DFT results

Compound & Case & Functional & Remark & log10[uptake rate on Mo(110) / uptake rate on Si$_3$N$_4$] at 150 °C & log10[uptake rate on Mo(110) / uptake rate on Si$_3$N$_4$] at 250 °C & log10[uptake rate on Mo(110) / uptake rate on Si$_3$N$_4$] at 350 °C \\
\hline
bare Mo(110) vs. amorphous Si$_3$N$_4$, NH$_2$ and NH densities 4.3 and 4.3 nm⁻² & initial uptake of tricarbonyl(cycloheptatriene)molybdenum with no inhibitor, precursor pressure of 10 Pa & transition-state theory on optB88-vdW//r2SCAN+rVV10 (no better than guessing on published processes) & r2SCAN+rVV10 missed its lab check on sticking probabilities; first steps on ideal surfaces, not a film's selectivity; one patch of a glass that a learned potential made; the slab has a lower form; this approach missed its lab check on selectivity; uptake on Mo(110) may be too high & 12.3 & 11.0 & 10.1 \\